- clean (110) face of AlAs, neutral Bi atom on As's site, A = 1.36 nm² per surface cell: r2SCAN+rVV10 mean Bi–host bond length with Bi in the top atomic layer 2.71 Å, average bismuth–host bond length (bismuth in the second atomic layer) 2.67 Å, average Bi–host bond length for Bi in the third atomic layer 2.67 Å, ⟨d(Bi–host)⟩, layer 4 2.65 Å, average bond length between a Bi atom in the sixth atomic layer and its host neighbors 2.64 Å